{"compound": "hydroxylated hexagonal La2O3(0001), with 10.0 OH per nm²", "system": "Ti atom (in C4H12N2Ti; bonded to 2 N, and to 2 O of the surface) of the adsorbed product of the step O-H* + O-Ti(NMe2)3* → (O)2Ti(NMe2)2* + HNMe2 (earlier: Ti(NMe2)4 binds at O-H and loses NMe2 as HNMe2), coverage 0.83 per nm²", "method": "PBEsol ΔSCF on r²SCAN+rVV10 geometries", "remark": "its lab check passed, but had no case like this; one of several forms of this termination; the surface is metastable, as it has a lower form; its calibration, in a metal, may not carry over; the product may have lower forms; a little less sure, as it converged slowly; less sure for a transition metal in a compound", "core-level Ti 2p3/2 binding energy (from the vacuum level of the adsorbate-free surface, calibrated to one measured line) [eV]": 459.30}
{"compound": "GaP (F-43m) with Si on 1.56% of the P sites (3.9×10²⁰ cm⁻³)", "system": "periodic array of neutral dopants, at the undoped r2SCAN lattice, no spin-orbit coupling", "method": "r²SCAN", "remark": "the same calculation in HSE06 missed its lab check", "computed change in the band gap on doping (between the host-like band edges) [eV]": -0.093}
{"compound": "CuAu-I ordered In0.5Ga0.5As", "space_group": "P-4m2", "system": "Si_{In}–Be_{Ga}, In and Ga in alternate (001) planes (the real alloy is mostly random), charge 0, C1 symmetry, local vibrational mode: the 4th highest of 6", "method": "r²SCAN", "share of the mode's kinetic energy (on the defect's Si)": 0.78, "share of the mode's kinetic energy (on an As 2.42 Å from the defect's Si, the higher in share of 2 such)": 0.06, "share of the mode's kinetic energy (on an As 2.43 Å from the defect's Si)": 0.06, "share of the mode's kinetic energy (on the defect's Be)": 0.06, "share of the mode's kinetic energy (on an As 2.42 Å from the defect's Si, the lower in share of 2 such)": 0.02, "angle of the motion from the c axis (for the defect's Si) [degrees]": 20}
{"compound": "otherwise uncovered (110) surface of InSb", "system": "reaction H* + H* → H2(g) (recombinative desorption) at two top atoms that face each other across a trough (In-H and Sb-H), lateral cell area of 1.80 nm²", "method": "ωB97M-V//r²SCAN+rVV10", "remark": "not checked against measurements", "reaction energy (to the separated products) [eV]": -0.55, "reaction energy (to the adsorbed products, before desorption) [eV]": -0.66, "desorption energy of the gaseous product [eV]": 0.10}
{"compound": "amorphous SiOC (9 at.% C, no H, modeled as Si42C10O64)", "system": "reaction Si-C + H2S → Si-SH + H-C of one molecule with one Si-C bond, Si–C 1.89 Å, one bond taken as typical, target Si linked to 2 O and 2 C, outgoing C linked to 4 Si at 82°/112°/120° to the bond", "method": "r²SCAN+rVV10", "remark": "this method missed its lab check on reaction energies; the glass is a bond-switching model", "reaction energy (from the free gas and the empty glass, negative if favourable) [eV]": 1.50}
{"compound": "a-GaZnO (Ga:Zn = 2:1)", "system": "Ga atom (bonded to 4 O; 3.52 Å from the defect) at an O vacancy (charge 0; the missing O was bonded to 2 Ga and 1 Zn; nearest metals Ga at 1.4 Å, Ga at 1.7 Å, Zn at 2.1 Å, Ga at 3.5 Å and Ga at 3.8 Å)", "method": "r²SCAN", "remark": "such values missed their lab check; a learned potential made the glass", "quadrupole coupling C_Q of ⁷¹Ga [MHz]": 15.6, "field-gradient asymmetry η": 0.69}
{"compound": "argutite (germania)", "system": "V_{O}, M_tot = 0 μ_B at q = +2, M_tot = 1 μ_B at q = +1", "method": "DD-r²SCAN + one-dimensional multiphonon theory with HSE06 coupling", "remark": "one charge is never the lowest (negative U); from an extrapolated curve; near or past the s-wave limit, so it only shows fast capture; such values missed their lab check badly, and real capture can be far faster", "direct multiphonon capture cross-section at 300 K (electron capture at charge +2) [cm²]": 4.9e-12}
{"compound": "sapphire (aluminum oxide)", "system": "N_{O}–Mg_{Al}, charge 0, spin 1, about C1 symmetry, nucleus: O with 4 Al at 1.86 to 1.99 Å, 2.58 Å from the atom with the most spin", "method": "HSE06", "isotropic ¹⁷O hyperfine coupling a [MHz]": -6.25, "axial ¹⁷O hyperfine coupling b (A∥ = a + 2b) [MHz]": -4.97, "quadrupole coupling eQVzz/h of ¹⁷O [MHz]": 1.99, "field-gradient asymmetry η": 0.41, "net spin on the atom (in its Voronoi cell) [electrons]": 0.051, "net s spin on the atom (in its PAW sphere) [electrons]": 0.002}